{"formula": "trigonal Ba2PdGe6", "sg": "P-3m1", "xc": "r2SCAN", "colour CIELAB (L*)": 76, "colour CIELAB (a*)": 1, "colour CIELAB (b*)": 3, "colour CIELAB (C*)": 3}
{"formula": "monoclinic Li3PrPm2Se6", "sg": "C2/m", "xc": "r2SCAN", "remark": "4f levels left out", "theoretical least direct gap [eV]": 2.25}
{"formula": "CaHgSn", "sg": "P63mc", "xc": "r2SCAN", "mean Bader basin volume (Ca) [Å³]": 15.0, "mean Bader basin volume (Hg) [Å³]": 31.4, "mean Bader basin volume (Sn) [Å³]": 32.7}
{"formula": "monoclinic Sr2P3", "sg": "P21/c", "xc": "r2SCAN+rVV10", "hole mass (along c) [m_e]": 1.7, "hole mass (normal to the bc plane) [m_e]": 4.6, "hole mass (along b) [m_e]": 6.0}